Calculated properties

Nb6VW5 in Immm was studied in r²SCAN, where its electric field gradient Vzz at V equals 0.57 ×10²¹ V/m², its quadrupole asymmetry parameter for vanadium equals 0.05, its absolute value of eQV_zz/h at the vanadium nucleus equals 0.713 MHz and its highest pure quadrupole resonance frequency of vanadium equals 0.153 MHz.
Within r²SCAN, Sc2InC MAX phase is found to have an electric field gradient Vzz at Sc of 1.35 ×10²¹ V/m², a quadrupole asymmetry parameter for scandium of 0.00, an absolute value of eQV_zz/h at the scandium nucleus of 7.17 MHz, a highest pure quadrupole resonance frequency of scandium of 1.54 MHz, an electric field gradient Vzz at In of -32.2 ×10²¹ V/m² and a quadrupole asymmetry parameter for indium of 0.00.